Simulation summary

When the tantalum gallium silicide Ta₆GaSi [Pm3̄, #200] is calculated with HSE06, the computed band gap is 0.00 eV.

We ran LDA on the cesium rubidium sodium arsenide Cs₂RbNa₃As₂ [R3̄m, #166] (remark: doubtful: the gap is so narrow that the bands may be crossed or inverted) and found that its computed band gap is 0.13 eV.

We ran HSE06 on Ag2 Ba1 Se1 Te1 [P3m1, #156] and found that its computed band gap is 1.35 eV.

When the sodium indium gallium iodide NaIn₂GaI₄ [P2/m, #10] (ε_[001] = +1.5%, uniaxial) is calculated with TM (remark: doubtful: the differences between the cells may be largely numerical noise or rounding), the computed band gap is 1.05 eV.

We ran r2SCAN on Rb1 Se1 Te1 Y1 [R3m, #160] and found that its computed band gap is 1.80 eV.

When Hg4 Na4 Se1 Te3 [Cm, #8] is calculated with HSE06, the computed band gap is 1.68 eV.

We ran mBJ on Be3 Hg1 S2 Se2 [Pmm2, #25] and found that its computed band gap is 2.15 eV.

We ran PBE0 on Al2 As3 In3 Sb2 [R3m, #160] and found that its computed band gap is 0.75 eV.

When the magnesium cadmium tungsten oxide MgCd₂WO₆ [R3, #146] (using the MgZn₂WO₆ cell parameters) is calculated with M06-SX, the computed band gap is 4.68 eV.

We ran HISS on the silver copper fluoride AgCuF₆ [R3̄, #148] and found that its computed band gap is 3.48 eV.

We ran GAM on rock salt RaSe and found that its computed band gap is 2.20 eV.

We ran HSE06 on the Pt-Cu-Al compound PtCu₂Al [P2/m, #10] and found that its computed band gap is 0.00 eV.

When the lanthanum iron germanide La₃FeGe [P4mm, #99] (using the La₃FeSn cell parameters) is calculated with HSE06, the computed band gap is 0.00 eV.

We ran PBEsol+DMFT on C1 Hf1 Nb1 S1 [P6̄m2, #187] and found that its computed band gap is 0.00 eV.

When Ag2 Ga2 S1 Se3 [R3m, #160] is calculated with BEEF-vdW, the computed band gap is 0.00 eV.

When Mg3ZnSn2O8 [R-3m] is calculated with DD-r2SCANH+SOC, the computed band gap is 4.36 eV.

We ran HSE06 on the rubidium sodium gallium iodide Rb₂NaGaI₄ [P2/m, #10] and found that its computed band gap is 3.81 eV.

We ran LDA on MgGa4P4S [R3m] and found that its computed band gap is 1.15 eV.

We ran LDA on Pb7 S2 Se2 Te3 [C2/m, #12] (remark: doubtful: the gap is so narrow that the bands may be crossed or inverted) and found that its computed band gap is 0.14 eV.

We ran HSE06 on the Cu-Sn-Bi compound CuSnBi [P6₃mc, #186] (P = 1 GPa) (remark: doubtful: it relaxed to a cell whose proportions differ from the given one's by over 8%) and found that its computed band gap is 0.00 eV.

When F [Fmmm, #69] (P = 3 GPa) is calculated with RS-DDH, the computed band gap is 9.76 eV.

We ran HSE06 on Ag3 F1 H2 [Immm, #71] (P = 1.5 GPa) and found that its computed band gap is 0.00 eV.

When the Ta-Nb compound TaNb₂ [Cmmm, #65] is calculated with v2-sregTM, the computed band gap is 0.00 eV.

We ran HSE06 on the calcium rhodium nickel germanide Ca₂RhNiGe₂ [P4̄m2, #115] and found that its computed band gap is 0.00 eV.